DFT results

## cobalt gallate (CoGa₂O₄) (space group Fd-3m)
r2SCAN+U results
E_f: -1.96 eV/atom

## Zr₃₆Ge₁₇BiN₁₈ (space group P-6m2)
r2SCAN results
E_f: -1.26 eV/atom